bare Co(0001) slab, Cl atom (in Cl4Mo; bonded to Mo, and to 2 Co of the surface) of reacted MoCl5 (split into Cl4Mo (on Co) and Cl (on Co)), coverage 1.19 per nm² | PBEsol ΔSCF on r2SCAN+rVV10 geometries (remark: not checked against measurements; other products may be lower) | Cl 2p3/2 binding energy shift relative to Cl bonded to H in gas-phase HCl (work function of the adsorbate-free surface added): -3.50 eV
an isolated pair of neutral Ge and Sb atoms, lowest electronic state found, head-on collision, by centre-of-mass energy | scalar-relativistic r2SCAN (remark: not checked against measurements) | minimum interatomic separation R_min in a collision at 1000 eV: 0.652 Å | minimum interatomic separation R_min in a collision at 3000 eV: 0.4644 Å
Ta in Im-3m, free-standing 1.81 nm thick (111) film, 19 atomic layers | PBEsol on rescaled r2SCAN geometries (remark: this method missed its lab check on elements' work functions) | electron work function: 3.88 eV
gas-phase oxidative addition CoCp(CO) + CH4 → CoH(CH3)Cp(CO) | transition-state theory with Eckart tunneling on r2SCAN-D4//ωB97X-D3(BJ) (remark: the same calculation in ωB97M-V missed its lab check on rates; needs a change of spin, so may be far slower; may be far slower at low pressure) | decadic logarithm of the infinite-pressure rate coefficient in cm³ s⁻¹ molecule⁻¹ for the singlet route at 100 °C: -19.3 | decadic logarithm of the infinite-pressure rate coefficient in cm³ s⁻¹ molecule⁻¹ for the singlet route at 200 °C: -18.1 | decadic logarithm of the infinite-pressure rate coefficient in cm³ s⁻¹ molecule⁻¹ for the singlet route at 300 °C: -17.3 | decadic logarithm of the infinite-pressure rate coefficient in cm³ s⁻¹ molecule⁻¹ for the singlet route at 400 °C: -16.7
heavily F-doped ZnO (P6₃mc) at a doping level of 8.8×10²⁰ cm⁻³ (2.08% of O replaced), periodic array of neutral dopants, at the undoped r2SCAN lattice, no spin-orbit coupling | LAK on r2SCAN geometries (remark: not checked against measurements) | number of free electrons per dopant atom: 1
Ti-doped polar orthorhombic ZrO2 (Pca2₁) with Ti on 6.25% of cation sites, stress-free, one quasi-random Zr30Ti2O64 cell | DFT-PBEsol (remark: not checked against measurements) | Hill-averaged bulk modulus: 184 GPa | shear modulus (Voigt–Reuss–Hill average): 99 GPa
SiFI* dissociation to SiF* + I* on Ni-terminated δ-Ni2Si(100) (cell axes ordered b < a < c) | optB88-vdW//rev-vdW-DF2 (remark: the same calculation in rev-vdW-DF2 missed its lab check; an adsorbate has partly split; the saddle is mainly another motion than the bond's breaking) | activation barrier relative to the adsorbed reactant: 0.27 eV
perovskite PbTiO3, (001) film at -2% biaxial strain, space group P4mm | r2SCAN+rVV10 (remark: not checked against measurements) | average distance from Pb to its bonded neighbors: 2.646 Å | minimum bond length around Pb: 2.518 Å | Pb-site ECoN: 8.3 | maximum displacement of lead atoms from their ideal sites: 0.47 Å | average distance from Ti to its bonded neighbors: 1.922 Å | minimum bond length around Ti: 1.769 Å
bilayer of α-In2Se3-type Ga2S3 (fourfold side down) sliding from AbBcA BaAcB to AbBcA CbBaC stacking, sites lettered from the bottom, anions in capitals | optB86b-vdW (remark: not checked against measurements; sensitive to the choice of valence shells; a change to the β form may be easier than sliding) | sliding barrier (out of AbBcA BaAcB stacking): 15.83 meV per unit cell | sliding barrier per area (out of AbBcA BaAcB stacking): 1.403 meV/Å² | sliding barrier (out of AbBcA CbBaC stacking): 13.95 meV per unit cell
gaseous Nb(NtBu)F⁻, quartet, anion of: (tert-butylimido)fluoroniobium | ωB97X-D3(BJ) (remark: a ground state's spin is unsure) | Nb Hirshfeld charge: 0.07 e | net charge on the tert-butylimido ligand from Hirshfeld population analysis: -0.64 e | F Hirshfeld charge: -0.42 e | Nb Hirshfeld spin population: 2.96 | Hirshfeld ρ_spin(NtBu): 0.01 | F Hirshfeld spin population: 0.03
gaseous Rh(C4H6)⁻, singlet, anion of: (butadiene)rhodium | r2SCAN-D4//ωB97X-D3(BJ) (remark: a ground state's spin is unsure) | E_el(S = 1) − E_el(S = 0): -0.14 eV
gas-phase electron-impact dissociative ionization e + C2F6 → CF3⁺ + CF3 + 2e, parent molecule: hexafluoroethane | B2GP-PLYP-D3(BJ)//ωB97X-D3(BJ) (remark: this method's mean absolute error is over its lab check's limit) | thermodynamic threshold (T = 0 K): 13.06 eV
isolated system of one neutral nitrogen atom and one neutral cadmium atom, lowest electronic state found, relative to the separate atoms | scalar-relativistic MP2 (remark: not checked against measurements) | pair potential V(r) at r = 0.15 Å: 11003.2 eV | pair potential V(r) at r = 0.2 Å: 6433.7 eV | pair potential V(r) at r = 0.25 Å: 4009.4 eV | pair potential V(r) at r = 0.3 Å: 2620.2 eV | pair potential V(r) at r = 0.35 Å: 1795.7 eV | pair potential V(r) at r = 0.4 Å: 1284.2 eV
interstitial O in amorphous In-Ga oxide (In:Ga = 2:1), at a site where it rests at charge 0 as a peroxide ion, with O bonded to Ga at 2.02 Å, Ga at 2.02 Å, In at 2.30 Å, and O bonded to In at 2.20 Å, In at 2.21 Å | hybrid DFT (HSE06) (remark: a learned potential made the glass; not checked against measurements, and a related check on crystals missed; a single hole may be bound too weakly; one site in one model) | (0/1−) level's depth below the conduction band minimum: 0.28 eV | (1−/2−) level's depth below the conduction band minimum: 1.17 eV | (0/1−) level relative to the valence band maximum: 2.11 eV | (1−/2−) level relative to the valence band maximum: 1.22 eV
Si(100) 2×1 with both atoms of every dimer bearing one Cl, etch step (*Ge)(*Si)SiCl2 + Cl(g) → (*Si)SiCl3 + *Ge• (Cl• breaking the Si-Ge back bond, from the Si side; once the site has reacted with 1 Cl2; Ge in place of one of the site's Si neighbours), 1.18 nm² cell | transition-state theory on HSE06-D3(BJ)//r2SCAN+rVV10 (remark: this method missed its lab check on barriers; includes the strain of a crowded layer; semilocal DFT tends to lower or remove radicals' barriers) | log10(k/s⁻¹) from the adsorbed state at 25 °C: 9.8 | log10(k/s⁻¹) from the adsorbed state at 250 °C: 10.8 | log10(k/s⁻¹) from the adsorbed state at 600 °C: 11.3
CHCHCHCHCCHC(a) → CCHCHCHCCHC(a) + H(a) on the Rh(111) facet | harmonic transition-state theory on optB88-vdW//rev-vdW-DF2 (remark: the same calculation in rev-vdW-DF2 missed its lab check on barriers) | log10 k_fwd (s⁻¹) at 200 °C: 8.8 | log10 k_fwd (s⁻¹) at 300 °C: 9.6 | log10 k_fwd (s⁻¹) at 400 °C: 10.2 | base-10 logarithm of the per-site reverse rate constant in s⁻¹ at 300 °C and unit coverages: 7.8
InGaZnO4 (amorphous), O atom (of a hydroxyl; neighbours Ga at 1.86 Å (which has 5 O), In at 2.17 Å (6 O); H at 1.035 Å; 1.03 Å from the defect) at interstitial H (charge +1; as a hydroxyl; nearest metals Ga at 2.3 Å, Zn at 2.6 Å, In at 2.8 Å, In at 2.9 Å and In at 3.0 Å) | LAK on r2SCAN geometries (remark: such values missed their lab check; a learned potential made the glass; includes a lasting rearrangement of the glass; the sign means little, as η is near 1) | ¹⁷O quadrupole coupling constant (C_Q): 3.58 MHz | η (EFG): 0.96
P42/nmc tetragonal ZrO2 containing 3.12% lanthanum and 3.12% tantalum on the metal sites, stress-free, one quasi-random Zr30LaTaO64 cell | r2SCAN+rVV10 (remark: not checked against measurements) | pseudocubic short-axis length: 5.095 Å | intermediate pseudocubic lattice parameter: 5.101 Å | largest pseudocubic lattice parameter: 5.225 Å
AlI3 adsorbed on α-cristobalite SiO2(101) with 4.9 single silanols per nm², coverage 0.61 per nm², intact | r2SCAN+rVV10 | sum of the net atomic Bader charges over the adsorbate: 0.11 e | adsorption-induced vacuum level shift: 0.29 eV
electron-induced breakup of a free B2(OH)4 molecule into structurally rearranged HOB(OH)B(O)OH⁺, a neutral hydrogen atom and 2 outgoing electrons, parent molecule: tetrahydroxydiboron | r2SCAN-D4//ωB97X-D3(BJ) (remark: not checked against measurements) | thermodynamic threshold (T = 0 K): 9.39 eV
anion-doped polar o-HfO2 with 9.38% of the anion sites occupied by N and 4.69% of the O sites vacant as charge compensation, stress-free, Hf32O55N6 cell | r2SCAN+rVV10 | crystallographic density: 10.409 g/cm^3 | effective polar-mode frequency: 295 cm-1
wet chemical oxidation of the Si-Si bond of SiH2(OH)-SiH3 (Si cluster model) with aqueous H2O2, 3 further explicit waters, etchant at 1 mol/L, multistep oxidation | LC-ωPBE-D3(BJ)/SMD//B3LYP-D4 (remark: this method missed its lab check) | Gibbs energy ΔG of the post-reactive complex relative to the reactants at infinite separation (25 °C): -509.0 kJ mol⁻¹
dissociation of gaseous ScCl2(NCO) into ScCl2 and NCO | PBE0-D3(BJ)//ωB97X-D3(BJ) (remark: not checked against measurements) | bond dissociation energy (BDE) at 0 K: 5.26 eV
the gas-phase reaction ZrEt4 → ZrHEt3 + C2H4 | transition-state theory on ωB97M-V (remark: not checked against measurements; the saddle lies below the separated products) | log10 of the high-pressure-limit rate constant in s⁻¹ at 200 °C: -0.1 | log10 of the high-pressure-limit rate constant in s⁻¹ at 300 °C: 1.9 | log10 of the high-pressure-limit rate constant in s⁻¹ at 400 °C: 3.4
wurtzite BeO, S replacing O | hybrid DFT (HSE06) | d_min(S–Be), q = 0: 1.91 Å | S off-site displacement, q = 0: 0.02 Å | d_min(S–Be), q = -2: 1.91 Å | S off-site displacement, q = -2: 0.10 Å
N4Si3, struck Si lattice atom, β-Si3N4 structure, bonded to 4 N, 182-atom cell at 0 K, kicked along [-0.23 -0.31 0.54 1], 41° from pointing at a bonded neighbour, on a line that passes 0.8 Å from the N atom 3.8 Å ahead | r2SCAN molecular dynamics | maximum kinetic energy of any atom other than the PKA at a recoil energy of 35.7 eV: 4.0 eV | maximum kinetic energy of any atom other than the PKA at a recoil energy of 42.8 eV: 5.2 eV | maximum kinetic energy of any atom other than the PKA at a recoil energy of 51.4 eV: 8.7 eV | maximum kinetic energy of any atom other than the PKA at a recoil energy of 56.3 eV: 11.0 eV | maximum kinetic energy of any atom other than the PKA at a recoil energy of 61.6 eV: 13.6 eV
monoclinic O2Zr in P2_1/c, #14, C replacing O, charge +2, spin 1, on the O site with 3 Zr at a mean 2.09 Å, about C1 symmetry | DD-PBE0 on HSE06 geometries (remark: this charge is never the stable one; the ground state is unsure) | integrated spin density summed over all C sites: 1.19 electrons | integrated spin density summed over all O sites: 0.52 electrons | integrated spin density summed over all Zr sites: 0.29 electrons
bare Mo(110), Cl atom (in ClH2Si; bonded to Si) of the adsorbed product of the step SiH2Cl2 → SiH2Cl* + Cl*, coverage 0.89 per nm² | r2SCAN+rVV10 (remark: the product may have lower forms) | internuclear distance of the chlorine-silicon bond: 2.06 Å | height h above the top non-H atom of the adsorbate-free slab: 4.0 Å
a-InGaZnO (In:Ga:Zn = 4:2:3), O atom (bonded to 2 In and 1 Ga; to 1 In and 2 Ga without the defect; 3.43 Å from the defect) at interstitial H (charge +1; as a hydroxyl; nearest metals In at 2.7 Å, Ga at 2.7 Å, In at 2.8 Å, In at 2.8 Å and Ga at 3.2 Å) | LAK on r2SCAN geometries (remark: such values missed their lab check; a learned potential made the glass; the sign means little, as η is near 1) | ¹⁷O quadrupole coupling constant (C_Q): -2.24 MHz
isolated system of one neutral tin atom and one neutral tungsten atom, lowest electronic state found, relative to the separate atoms | scalar-relativistic LDA (remark: not checked against measurements) | pair potential V(r) at r = 0.4 Å: 8136.4 eV | pair potential V(r) at r = 0.45 Å: 5611.6 eV | pair potential V(r) at r = 0.5 Å: 3988.7 eV | pair potential V(r) at r = 0.6 Å: 2168.4 eV | pair potential V(r) at r = 0.7 Å: 1238.7 eV | pair potential V(r) at r = 0.8 Å: 725.7 eV
gas-phase reaction GeH2Me2 → GeH2Me + Me | CCSD(T)//PBE0-D3(BJ) | bond dissociation enthalpy (BDE) at 298 K: 331.8 kJ mol⁻¹
hcp Ti, (11-20) top surface, current in that plane and perpendicular to [0001], single crystal with fully diffuse surfaces | PBEsol + a Boltzmann size-effect model (remark: not checked against measurements; the lattice has imaginary phonons at 295 K in one or more functionals) | resistivity of a 5 nm wide square wire at 295 K: 74.0 uOhm cm | resistivity of a 10 nm wide square wire at 295 K: 60.8 uOhm cm | resistivity of a 20 nm wide square wire at 295 K: 54.6 uOhm cm